Computed values

According to CCSD(T)//ωB97X-D3(BJ), the gas-phase dissociative electron attachment e⁻ + LuOF → LuF + O⁻ (remark: not checked against measurements) has a thermodynamic threshold energy at 0 K of 3.61 eV.
According to PBE0-D3(BJ)//ωB97X-D3(BJ), the gas-phase dissociative electron attachment e⁻ + SiEt(NMe2)2 → SiEt(NMe2) + NMe2⁻ (remark: not checked against measurements) has a thermodynamic threshold energy at 0 K of 1.89 eV.
According to CCSD(T)//ωB97X-D3(BJ), the gas-phase dissociative ionization e⁻ + GaCl(OH2) → Ga(OH2)⁺ + Cl + 2 e⁻ (remark: not checked against measurements) has a thermodynamic threshold energy at 0 K of 9.94 eV.
At the PBE0-D3(BJ)//ωB97X-D3(BJ) level, the gas-phase dissociative ionization e⁻ + WCl5(OMe2) → WCl5 + Me2O⁺ + 2 e⁻ (remark: not checked against measurements) shows a thermodynamic threshold energy at 0 K of 10.35 eV.
At the B2GP-PLYP-D3(BJ)//ωB97X-D3(BJ) level, the gas-phase dissociative ionization e⁻ + SiMe(NMe2)3 → SiMe(NMe2)2 + NMe2⁺ + 2 e⁻ (remark: not checked against measurements; a ground state's spin is unsure; the ion is taken intact, though it has a lower isomer) shows a thermodynamic threshold energy at 0 K of 12.98 eV.
According to CCSD(T)//ωB97X-D3(BJ), the gas-phase dissociative ionization e⁻ + BMe2F → BMeF⁺ + CH3 + 2 e⁻ (remark: not checked against measurements) has a thermodynamic threshold energy at 0 K of 11.42 eV.
At the PBE0-D3(BJ)//ωB97X-D3(BJ) level, the gas-phase dissociative ionization e⁻ + Li(OH) → Li⁺ + OH + 2 e⁻ (remark: not checked against measurements) shows a thermodynamic threshold energy at 0 K of 9.67 eV.
At the B2GP-PLYP-D3(BJ)//ωB97X-D3(BJ) level, the gas-phase dissociative ionization e⁻ + AcOMe → CH3C(O)OCH2⁺ + H + 2 e⁻ (parent molecule: methyl acetate) (remark: this method's mean absolute error is over its lab check's limit) shows a thermodynamic threshold energy at 0 K of 11.23 eV.
At the r2SCAN-D4//ωB97X-D3(BJ) level, the gas-phase dissociative ionization e⁻ + Y(tBu)Cl2 → Y(tBu)Cl + Cl⁺ + 2 e⁻ (remark: not checked against measurements) shows a thermodynamic threshold energy at 0 K of 18.39 eV.
At the B2GP-PLYP-D3(BJ)//ωB97X-D3(BJ) level, the gas-phase reaction e + ZrF(OH)2 → OH⁺ + ZrF(OH) + 2e (remark: not checked against measurements; a ground state's spin is unsure) shows a thermodynamic threshold energy at 0 K of 18.70 eV.
According to ωB97M-V//ωB97X-D3(BJ), the gas-phase dissociative electron attachment e⁻ + nBuOH → nBu⁻ + OH (parent molecule: 1-butanol) (remark: not checked against measurements) has a thermodynamic threshold energy at 0 K of 4.00 eV.
According to ωB97M-V//ωB97X-D3(BJ), SiCl2Br⁺ formation from gas-phase SiFCl2Br (e⁻ + SiFCl2Br → SiCl2Br⁺ + F + 2e⁻) (remark: not checked against measurements) has a thermodynamic threshold energy at 0 K of 14.24 eV.
At the ωB97M-V//ωB97X-D3(BJ) level, the gas-phase dissociative ionization e⁻ + TeHMe → TeMe + H⁺ + 2 e⁻ (remark: not checked against measurements) shows a thermodynamic threshold energy at 0 K of 16.10 eV.
At the r2SCAN-D4//ωB97X-D3(BJ) level, the gas-phase dissociative ionization e⁻ + CoCl2(py) → CoCl(py)⁺ + Cl + 2 e⁻ (py: pyridine) (remark: not checked against measurements) shows a thermodynamic threshold energy at 0 K of 10.73 eV.
According to PBE0-D3(BJ)//ωB97X-D3(BJ), the gas-phase reaction e + In(CF3)3 → CF3⁺ + In(CF3)2 + 2e (remark: not checked against measurements) has a thermodynamic threshold energy at 0 K of 11.36 eV.
According to r2SCAN-D4//ωB97X-D3(BJ), the gas-phase DEA reaction PdCl2 + e⁻ → PdCl + Cl⁻ (remark: not checked against measurements) has a thermodynamic threshold energy at 0 K of -0.84 eV.
At the B2GP-PLYP-D3(BJ)//ωB97X-D3(BJ) level, the gas-phase dissociative ionization e⁻ + i-Si4H10 → Si(SiH3)3⁺ + H + 2 e⁻ (remark: not checked against measurements) shows a thermodynamic threshold energy at 0 K of 10.65 eV.
According to r2SCAN-D4//ωB97X-D3(BJ), the gas-phase dissociative ionization e⁻ + SiH3(tBu) → SiH2(tBu)⁺ + H + 2 e⁻ (remark: not checked against measurements) has a thermodynamic threshold energy at 0 K of 10.69 eV.
At the B2GP-PLYP-D3(BJ)//ωB97X-D3(BJ) level, the gas-phase dissociative ionization e⁻ + ZrCl3(StBu) → ZrCl2(StBu) + Cl⁺ + 2 e⁻ (remark: not checked against measurements) shows a thermodynamic threshold energy at 0 K of 17.99 eV.
At the ωB97M-V//ωB97X-D3(BJ) level, the gas-phase dissociative ionization e⁻ + InH2(NMe3) → InH(NMe3)⁺ + H + 2 e⁻ (remark: not checked against measurements) shows a thermodynamic threshold energy at 0 K of 8.40 eV.
At the ωB97M-V//ωB97X-D3(BJ) level, the gas-phase ion-pair formation e⁻ + HfMeF2 → HfMeF⁺ + F⁻ + e⁻ (remark: not checked against measurements) shows a thermodynamic threshold energy at 0 K of 10.41 eV.
At the B2GP-PLYP-D3(BJ)//ωB97X-D3(BJ) level, the gas-phase dipolar dissociation CF3CH2OH + e⁻ → CF3CH2⁺ (rearranged) + OH⁻ + e⁻ (parent molecule: 2,2,2-trifluoroethanol) (remark: not checked against measurements) shows a thermodynamic threshold energy at 0 K of 11.17 eV.
At the B2GP-PLYP-D3(BJ)//ωB97X-D3(BJ) level, the gas-phase dissociative ionization e⁻ + SiF3(NMe2) → SiF3⁺ + NMe2 + 2 e⁻ (remark: not checked against measurements) shows a thermodynamic threshold energy at 0 K of 13.61 eV.
At the ωB97M-V//ωB97X-D3(BJ) level, the gas-phase dissociative electron attachment e⁻ + Al(CH2SiMe3)Cl2 → Al(CH2SiMe3)Cl⁻ + Cl (remark: not checked against measurements) shows a thermodynamic threshold energy at 0 K of 3.46 eV.
At the ωB97M-V//ωB97X-D3(BJ) level, the gas-phase dissociative electron attachment e⁻ + AlH(OtBu) → Al(OtBu) + H⁻ (remark: not checked against measurements) shows a thermodynamic threshold energy at 0 K of 0.52 eV.
At the B2GP-PLYP-D3(BJ)//ωB97X-D3(BJ) level, NH2⁺ formation from gas-phase NH2I (e⁻ + NH2I → NH2⁺ + I + 2e⁻) (remark: not checked against measurements) shows a thermodynamic threshold energy at 0 K of 12.81 eV.
At the ωB97M-V//ωB97X-D3(BJ) level, the gas-phase dissociative electron attachment e⁻ + CH2=CMeCOOMe → CH3C(CH2)CO2⁻ + CH3 (parent molecule: methyl methacrylate) (remark: not checked against measurements) shows a thermodynamic threshold energy at 0 K of 0.35 eV.
According to r2SCAN-D4//ωB97X-D3(BJ), the gas-phase dissociative electron attachment e⁻ + AlFCl → AlCl + F⁻ (remark: not checked against measurements) has a thermodynamic threshold energy at 0 K of 1.62 eV.
At the B2GP-PLYP-D3(BJ)//ωB97X-D3(BJ) level, the reaction RuCl3Br(g) + e⁻ → RuCl3⁺(g) + Br⁻(g) + e⁻ (remark: not checked against measurements; a ground state's spin is unsure) shows a thermodynamic threshold energy at 0 K of 8.29 eV.
At the r2SCAN-D4//ωB97X-D3(BJ) level, the gas-phase dissociative ionization e⁻ + AlMe(iBu) → AlMe + iBu⁺ (rearranged) + 2 e⁻ (remark: not checked against measurements) shows a thermodynamic threshold energy at 0 K of 8.29 eV.
According to ωB97M-V//ωB97X-D3(BJ), the ionizing electron collision that splits a free PCl molecule to give Cl + P⁺ + 2e (remark: not checked against measurements) has a thermodynamic threshold energy at 0 K of 13.69 eV.
According to B2GP-PLYP-D3(BJ)//ωB97X-D3(BJ), the gas-phase dissociative electron attachment e⁻ + Rh(allyl)(CO) → Rh(CO) + allyl⁻ (remark: not checked against measurements) has a thermodynamic threshold energy at 0 K of 2.60 eV.